At the r2SCAN+rVV10 with HSE06 band edges level, a rhodium dopant on a germanium site in ordered GeSe<sub>0.75</sub>S<sub>0.25</sub> (space group P-1, triclinic) (an ordered alloy, on the 2i site with 1 S + 2 Se neighbours at a mean 2.53 Å) (remark: a charge may not be stable) shows a lowest stable charge of -3 e.
According to HSE06, a rhodium dopant on a silicon site in zircon-type ZrSiO<sub>4</sub> (remark: the carriers may be the host's own; a charge may not be stable) has a lowest stable charge of -5 e.
According to r2SCAN with HSE06 band edges, a molybdenum dopant on a strontium site in cubic SrTiO<sub>3</sub> (space group Pm-3m, cubic) (remark: a further charge may be stable) has a lowest stable charge of 0.00 e.
At the r2SCAN+rVV10 with HSE06 band edges level, Bi on Se's site in wurtzite CdSe (space group P63mc) (remark: this method missed its lab check) shows a lowest stable charge of -1 e.
According to DD-RSH-CAM, a tantalum dopant on an aluminum site in ordered AlSb<sub>0.5</sub>As<sub>0.5</sub> (space group P-4m2, tetragonal) (an ordered alloy) has a lowest stable charge of 0.00 e.
At the DD-RSH-CAM level, Nb on Pb's site in Pb2ZrTiO6 (space group R3m) (on the 3a site with 9 O neighbours at a mean 2.77 Å) shows a lowest stable charge of -1 e.
At the DD-RSH-CAM level, a chromium interstitial in YAG (Y<sub>3</sub>Al<sub>5</sub>O<sub>12</sub>) (remark: a lower state may be missing; a further charge may be stable; this method missed its lab check) shows a lowest stable charge of 0.00 e.
At the HSE06 level, As on Al's site in GaAlSb2 (space group P-4m2) (an ordered alloy) shows a lowest stable charge of 0.00 e.
According to HSE06, a vanadium dopant on an aluminum site in ordered Sc<sub>0.125</sub>Al<sub>0.875</sub>N (space group Cm, monoclinic) (an ordered alloy, on the 2a site with 4 N neighbours at a mean 1.91 Å) (remark: a charge may not be stable; this method missed its lab check) has a lowest stable charge of -2 e.
According to HSE06, Ir on B's site in Al7BN8 (space group Cm) (an ordered alloy) (remark: a charge may not be stable; the carriers may be the host's own) has a lowest stable charge of -4 e.
At the DD-RSH-CAM level, Cl on S's site in 2H-MoS2 (space group P63/mmc) (remark: this method missed its lab check) shows a lowest stable charge of 0.00 e.
At the HSE06 level, a manganese interstitial in Te1 Zn1 (remark: a lower state may be missing; the guest may have taken a host atom's site; this method missed its lab check) shows a lowest stable charge of 0.00 e.
According to DD-RSH-CAM, a rhenium dopant on an arsenic site in monoclinic As<sub>2</sub>Se<sub>3</sub> (on the 4e site with 3 Se neighbours at a mean 2.43 Å) (remark: a lower state may be missing) has a lowest stable charge of -1 e.
At the HSE06 level, a tin dopant on a tellurium site in Bi1 Sb1 Te3 (space group P2/m, monoclinic) (an ordered alloy, on the 2n site with 1 Sb + 2 Bi neighbours at a mean 3.04 Å) (remark: a further charge may be stable; this method missed its lab check) shows a lowest stable charge of -2 e.
At the r2SCAN with HSE06 band edges level, a magnesium interstitial in luzonite Ga<sub>0.75</sub>Al<sub>0.25</sub>As (space group P-43m, cubic) (an ordered alloy) (remark: a further charge may be stable; a lower state may be missing; the guest may have taken a host atom's site) shows a lowest stable charge of 0.00 e.
At the HSE06 level, a rhenium dopant on a gallium site in ordered Ga<sub>0.25</sub>Al<sub>0.75</sub>P (space group P-43m, cubic) (an ordered alloy) shows a lowest stable charge of -1 e.
At the HSE06 level, Pd on B's site in zinc-blende BP (space group F-43m) shows a lowest stable charge of -1 e.
At the r2SCAN with HSE06 band edges level, interstitial Cl in InAl3P4 (space group P-43m) (an ordered alloy) (remark: a lower state may be missing; a further charge may be stable) shows a lowest stable charge of -1 e.
According to DD-RSH-CAM, Sr on Ga's site in α-Ga2O3 (space group R-3c) (remark: a further charge may be stable; this method missed its lab check) has a lowest stable charge of -1 e.
According to r2SCAN with HSE06 band edges, a carbon dopant on an aluminum site in ordered AlSb<sub>0.125</sub>As<sub>0.875</sub> (space group F-43m, cubic) (an ordered alloy, on the 16e site with 3 As + 1 Sb neighbours at a mean 2.49 Å) (remark: a charge may not be stable; this method missed its lab check) has a lowest stable charge of -1 e.
According to r2SCAN with HSE06 band edges, interstitial B in zinc-blende GaP (space group F-43m) (remark: a lower state may be missing; a further charge may be stable) has a lowest stable charge of -1 e.
According to HSE06, a niobium dopant on an aluminum site in ordered AlSb<sub>0.75</sub>As<sub>0.25</sub> (space group P-43m, cubic) (an ordered alloy) (remark: a charge may not be stable) has a lowest stable charge of -1 e.
At the r2SCAN with HSE06 band edges level, a gallium dopant on a lanthanum site in A-La<sub>2</sub>O<sub>3</sub> (remark: a further charge may be stable) shows a lowest stable charge of -2 e.
According to HSE06, a tungsten interstitial in ordered Ga<sub>0.75</sub>Al<sub>0.25</sub>P (space group P-43m, cubic) (an ordered alloy) (remark: a lower state may be missing; this method missed its lab check) has a lowest stable charge of 0.00 e.